interstitial O at the asymmetric 53° (12 -10 -2 3)/(-4 -6 10 13) grain boundary in hcp Ru (site no. 118 of 161 in order of increasing energy from a machine-learning potential, 0.77 solutes per nm²) was studied in r²SCAN + Landauer transport (remark: this method missed its lab check on pure metals' clean boundaries), where its excess specific resistance relative to the clean boundary equals 0.058 fΩ m², its area-normalized resistance equals 0.845 fΩ m², its mean electron reflection probability for incidence from the (12 -10 -2 3) grain equals 53.8 %, its mean electron reflection probability for incidence from the (-4 -6 10 13) grain equals 60.7 % and its Landauer conductance divided by cross-sectional area equals 0.6775 ×10¹⁵ S/m².
Within r²SCAN + Landauer transport, Ag at the Σ27 (115)[1-10] symmetric tilt grain boundary in fcc Cu (replacing Cu, 1.0 solute atoms per nm²) (remark: this method missed its lab check on pure metals' clean boundaries; may depend on the cell's size; may not be converged; the boundary changed form in its last relaxation) is found to have an excess specific resistance relative to the clean boundary of 0.005 fΩ m², an area-normalized resistance of 0.127 fΩ m², a R̄ of 12.5 % and a Landauer conductance divided by cross-sectional area of 0.9881 ×10¹⁵ S/m².
F in the Σ11 (113) symmetric grain boundary with a [1-10] tilt axis in bcc Mo (interstitial occupancy, solute areal density of 3.04×10¹⁴ cm⁻²) was studied in LAK + Landauer transport (remark: the same calculation in r2SCAN missed its lab check on pure metals' clean boundaries; the solute changed the boundary's structure; may not be converged), where its excess specific resistance relative to the clean boundary equals 0.205 fΩ m², its area-normalized resistance equals 1.12 fΩ m², its R̄ equals 56.7 % and its Landauer conductance divided by cross-sectional area equals 0.5087 ×10¹⁵ S/m².